Simulation summary

formula & symmetry & case & method & remark & substitution energy [eV] \\
\hline
AlGa₂As₃ & Imm2 & Te(As) defect (next to 1 Al and 3 Ga), under +0.75% of biaxial strain in the (001) plane, 1 in 15 & PBEsol & - & 1.0 \\
InAlN2 & R3m & Sn substituting for In, 1 in 7 & r2SCAN & - & 1.1 \\
Ag₂Na & P6/mmm & Cd(Ag) defect, 1 in 18 & r2SCAN & doubtful & -0.2 \\
WNbS₄ & P6̄m2 & Fe(Nb) defect, 1 in 4 & PBE & doubtful: it includes the strain energy of another functional's geometry & 1.7 \\
matlockite-type BiOI & - & Cd(Bi) defect, 1 in 8 & PBE+D3(BJ) & - & 1.5 \\
Cd₂SSe & Pm & Bi(Se) defect (site 2 of 4), 1 in 8 & PBE+D3 & doubtful: it includes the strain energy of another functional's geometry & 2.7 \\
SnSiO₄ & Cmmm & Bi(Sn) defect, 1 in 4 & r2SCAN & doubtful: it includes the strain energy of another functional's geometry & 4.1 \\
Al₄As₃Sb & Pmm2 & Bi(Sb) defect, 1 in 4 & PBE & - & 0.6 \\
Al₂MgO₄ & Imma & Zn(Al) defect (6-fold site), 1 in 8 & PBE & - & 5.7 \\
BiAlAg₆ & Pmm2 & Zn(Al) defect, 1 in 4 & MACE-MPA-0 (machine-learned potential) & - & 0.1 \\
NiSbS & P2₁3 & Se(S) defect, 1 in 8 & r2SCAN & doubtful: it includes the strain energy of another functional's geometry & 0.2 \\
Ti₂ZrN₃ & C2/m & Nb(Zr) defect, 1 in 5 & PET-OMAD-S (machine-learned potential) & - & 1.2 \\